{"compound": "chalcopyrite AgGaTe2", "system": "titanium dopant on a silver site (TiAg), substituted fraction x = 1/8", "method": "r2SCAN", "cell length a [Å]": 6.369, "c lattice constant [Å]": 12.24, "mean dopant–neighbour distance over the 4 closest atoms [Å]": 2.766, "per-atom volume change ΔV/V0 [%]": 1.045}
{"compound": "Pb5Sn3S4Se4", "space_group": "Pmm2", "method": "r2SCAN", "cell length a [Å]": 6.020, "unit-cell edge length b [Å]": 6.033, "c lattice constant [Å]": 12.17}
{"compound": "PtNi3Ge2", "space_group": "P4mm", "system": "gallium dopant on a germanium site (GaGe) (next to 5 Ni and 4 Pt), dopant: Ga, 12.5%", "method": "r2SCAN", "cell length a [Å]": 3.560, "c lattice constant [Å]": 6.109, "mean dopant–neighbour distance over the 9 closest atoms [Å]": 2.491, "per-atom volume change ΔV/V0 [%]": -0.263}
{"compound": "Ba2TiSnO6", "space_group": "Fm-3m", "system": "N substituting for O, 1 in 24", "method": "r2SCAN", "cell length a [Å]": 8.139, "mean dopant–neighbour distance over the 2 closest atoms [Å]": 2.047, "per-atom volume change ΔV/V0 [%]": 0.561}